Cu2Sb-type manganese aluminum germanide; r2SCAN; largest atomic moment 2.56 μB; magnetisation 0.62 T; size of the spin polarisation at Fermi level 45 %; lead of parallel spins over the best other order 24 meV per magnetic atom [experiment: ordered moment 1.7 μB (Cu2Sb type, for Mn, M(I) site), saturation magnetisation 0.36 T]
T′-La-438; r²SCAN+U; largest atomic moment 1.39 μB; magnetisation 0.00 T; lead of parallel spins over the best other order -64 meV per magnetic atom